Simulation summary

NiRhF$_{6}$ (P$\bar{3}$) by OFR2 => net magnetization 0.21 μB per atom